DFT results

At the r²SCAN+rVV10 level, Ag3 Li3 S6 Sb2 in P1, No. 1 shows a net magnetic moment μ of 0.00 μB per atom. According to DFT-r2SCAN, As6 La9 Ni2 Sb3 in P-3m1, No. 164 has a crystallographic density D_x of 6.36 g/cm³, an energy above the lowest-energy combination of other phases of 24 meV/atom, an energy of cohesion of 5.02 eV/atom and a density of states at the Fermi level of 0.19 per eV per atom. At the DD-r²SCANH with spin-orbit coupling level, Tl3ScF6 in Fm-3m shows a computed VBM–CBM gap of 5.11 eV. At the DFT-r2SCAN level, Co3 Si1 in Fm-3m, No. 225 shows a compression modulus of 225 GPa. According to DFT-r2SCAN, Gd1 H3 in Fm-3m, No. 225 has a crystallographic density D_x of 7.44 g/cm³, an energy above the lowest-energy combination of other phases of 57 meV/atom, an energy of cohesion of 3.37 eV/atom and a density of states at the Fermi level of 0.05 per eV per atom. Experiment gives Gd1 H3 (hexagonal) a density of 6.57 g/cm³. At the DFT-PBE level, Al4 Li1 Pt2 in P4/mmm, No. 123 shows a volume of 15.6 A^3/atom. At the vdW-DF-cx level, Mg(OH)2·H2O in C2, No. 5 shows a crystallographic density D_x of 1.98 g/cm³. At the DFT-r2SCAN level, Li2 Mn1 O2 in I212121, No. 24 shows a net magnetic moment μ of 0.00 μB per atom. At the DFT-HSE06 level, Bi1 Na1 O8 W2 in P-1, No. 2 shows a net magnetic moment μ of 0.00 μB per atom. According to DFT-r2SCAN, As1 Fe1 Mn1 in Pnma, No. 62 (remark: the magnetic order is undecided) has a largest atomic magnetic moment of 3.85 μ_B, a J_s of 1.03 T, an absolute spin polarisation at the Fermi level of 40 % and an energy by which FM order is favored over the best competing order of -67.7 meV per magnetic atom. Measurements on As1 Fe1 Mn1 (P4/nmm) find an ordered moment of 3.6 μB (for Mn, neutron diffraction). According to DFT-HSE06, Br4 Cl1 Sb1 in P-1, No. 2 has a computed E_g^dir of 1.83 eV. At the r²SCAN+rVV10 level, Cr1 O3 Pb1 in R-3, No. 148 shows a compression modulus of 51 GPa. Experimentally, Cr1 O3 Pb1 (cubic perovskite, low-pressure phase, Pm-3m) has a bulk modulus of 59 GPa (298 K, equation-of-state fit with pressure derivative fixed at 4, high-pressure XRD). According to DFT-r2SCAN, BaU2O7 in I4/mmm has a crystallographic density D_x of 8.12 g/cm³, an energy above the lowest-energy combination of other phases of 143 meV/atom and an energy of cohesion of 6.52 eV/atom. At the DFT-HSE06 level, NiO in P63/mmc shows a largest atomic magnetic moment of 1.67 μ_B, a J_s of 0.00 T and an energy by which FM order is favored over the best competing order of -82 meV per magnetic atom. In the lab, NiO (Fm-3m) shows an ordered moment of 1.81 μB (single crystal, for Ni, spin moment gS, neutron diffraction). According to r²SCAN+rVV10, Fe1 P2 Zr2 in P63mc, No. 186 has a ΔE_f of -1.18 eV/atom. At the r²SCAN+U level, Cr1 Lu2 Mn1 O7 in Imma, No. 74 shows a net magnetic moment μ of 0.45 μB per atom.